r2SCAN run on Al7Ni3 (space group Im-3m, no. 229) finished: volume per atom = 14 Å3/atom
r2SCAN+D4 run on P2Br7Cl11 (space group P1, no. 1) finished: volume per atom = 33 Å3/atom